Computed values

Within optB86b-vdW on r²SCAN geometries, V on Re's site in Re (space group P63/mmc) (remark: not checked against measurements) is found to have a dissolution energy of V, referenced to bulk V of 0.31 eV.